- C18H10O3S3 [P-1]: r2SCAN+rVV10 formation enthalpy -0.08 eV/atom
- ReH6Cl12 [P-1]: r2SCAN+rVV10 electron density-of-states effective mass 7.0 m0, Nc at 300 K 4.6e+20 cm⁻³, CB1–CB2 separation within the CBM spin channel 0.01 eV, absolute energy difference between the majority- and minority-spin conduction band edges 0.36 eV, hole eff. mass 4.6 m0, m*_DOS,h 4.7 m0
- silver iron chromium oxide Ag2FeCrO4 [P-3m1]: r2SCAN+U opposite-spin valence band edge below the VBM 0.28 eV, opposite-spin conduction band edge above the CBM 0.19 eV
- intermetallic Hf4AgIn [Cmmm]: r²SCAN volume per atom 21.2 A^3/atom